| crystal | space group | case | method | remark | result |
|---|---|---|---|---|---|
| MnBi2O6 | P-31m, no. 162 | - | PBEsol | not the ground state | density of states within about 0.4 eV of the Fermi level 0.431 states/eV per atom; spin polarisation near the Fermi level 20.07 %; shear modulus (Hill average) 57.47 GPa; Young's modulus (Hill average) 154.0 GPa; elastic constant C11 250.6 GPa; elastic constant C12 157.9 GPa |
| Nb4Mo | P-1 | - | PBEsol | - | density of states within about 0.4 eV of the Fermi level 1.121 states/eV per atom |
| Hf2ZrTa3Cr6 | Cmmm, no. 65 | - | PBEsol | - | density of states within about 0.4 eV of the Fermi level 1.433 states/eV per atom; spin polarisation near the Fermi level -16.47 %; shear modulus (Hill average) 58.93 GPa; Young's modulus (Hill average) 158.7 GPa; largest spin moment on one atom 0.605 μB; Poisson's ratio (Hill average) 0.346 |
| Co2AlSi | Immm, no. 71 | - | TM | - | density of states within about 0.4 eV of the Fermi level 0.312 states/eV per atom; spin polarisation near the Fermi level 55.80 %; largest spin moment on one atom 0.647 μB |
| Y3Zn | P4/mmm, no. 123 | - | r2SCAN | - | density of states within about 0.4 eV of the Fermi level 1.206 states/eV per atom |
| WHf3Se8 | P-6m2, no. 187 | on the lattice of WHf3S8 | LDA | - | density of states within about 0.4 eV of the Fermi level 0.279 states/eV per atom |
| ordered TiS0.5Se1.25Te0.25 | P3m1, no. 156 | - | BEEF-vdW | - | density of states within about 0.4 eV of the Fermi level 0.435 states/eV per atom |
| Mg2LaCuP3 | P63/mmc | - | PBEsol | - | density of states within about 0.4 eV of the Fermi level 0.396 states/eV per atom; shear modulus (Hill average) 19.67 GPa; Young's modulus (Hill average) 53.95 GPa; elastic constant C11 112.4 GPa; elastic constant C12 58.26 GPa; elastic constant C13 42.24 GPa |
| Nb3MoW2Ru3Ni3 | P-1, no. 2 | - | r2SCAN | - | density of states within about 0.4 eV of the Fermi level 0.725 states/eV per atom; highest zone-centre vibration of the computed cell 259.1 cm⁻¹; energy of mixing from NbMoRuNi and NbWRuNi in the Pmmm structure -1.090 meV/atom |
| InGa5Te4 | Cm | - | r2SCAN | - | density of states within about 0.4 eV of the Fermi level 0.298 states/eV per atom; highest zone-centre vibration of the computed cell 152.0 cm⁻¹; energy of mixing from In3Te2 and Ga3Te2 in the R-3m structure 5.480 meV/atom |
| NaAuF2 | P2_1/m, no. 11 | - | LDA | - | density of states within about 0.4 eV of the Fermi level 0.286 states/eV per atom |
| Ru4AlGe3 | Im-3m, no. 229 | - | PBEsol | - | density of states within about 0.4 eV of the Fermi level 0.346 states/eV per atom; shear modulus (Hill average) 95.84 GPa; Young's modulus (Hill average) 253.5 GPa; highest zone-centre vibration of the computed cell 322.1 cm⁻¹; energy of mixing from RuAl and RuGe in the Pm-3m structure -24.94 meV/atom; Poisson's ratio (Hill average) 0.323 |
| ordered Sn0.5Ge0.5 | Cm, no. 8 | - | r²SCAN+D3(BJ) | - | density of states within about 0.4 eV of the Fermi level 0.033 states/eV per atom |
| Pt4NiPd3Si4 | I-42m, no. 121 | - | r2SCAN | - | density of states within about 0.4 eV of the Fermi level 0.164 states/eV per atom |
| RuNi2Al2Ge | I4/mmm | - | r2SCAN | - | density of states within about 0.4 eV of the Fermi level 0.413 states/eV per atom; highest zone-centre vibration of the computed cell 373.7 cm⁻¹ |
| CdTe5 | P2/m | - | PBEsol+SOC | - | density of states within about 0.4 eV of the Fermi level 0.469 states/eV per atom |
| ordered SrAg2GaSn0.5Si0.5 | C2, no. 5 | - | HSE06 | - | density of states within about 0.4 eV of the Fermi level 0.339 states/eV per atom |
| TaZr2Si3C6 | P3m1, no. 156 | - | HSE06 | doubtful: the average over energy may be far from the value at the Fermi level itself, and can even change the other way | density of states within about 0.4 eV of the Fermi level 0.206 states/eV per atom |
| Lu2Pt2Al | C2/m | - | PBEsol | - | density of states within about 0.4 eV of the Fermi level 0.632 states/eV per atom |
| ordered Mo0.5W0.5Au5 | C2/m, no. 12 | - | r2SCAN | - | density of states within about 0.4 eV of the Fermi level 0.482 states/eV per atom; spin polarisation near the Fermi level 11.22 %; highest zone-centre vibration of the computed cell 166.4 cm⁻¹; largest spin moment on one atom 2.600 μB |
| ordered Ba0.25Sr0.75Al2 | P3m1, no. 156 | - | HSE06 | - | density of states within about 0.4 eV of the Fermi level 0.413 states/eV per atom |
| MgMoRh2 | Cmmm, no. 65 | - | PBEsol | - | density of states within about 0.4 eV of the Fermi level 0.657 states/eV per atom; highest zone-centre vibration of the computed cell 332.7 cm⁻¹ |
| La2RuAlO6 | R-3, no. 148 | - | TM | - | density of states within about 0.4 eV of the Fermi level 0.361 states/eV per atom; spin polarisation near the Fermi level -71.24 %; largest spin moment on one atom 0.712 μB |
| NiPt2Te6 | R-3 | - | LDA | - | density of states within about 0.4 eV of the Fermi level 0.456 states/eV per atom; energy of mixing from PtTe2 and NiTe2 in the P-3m1 structure 6.395 meV/atom |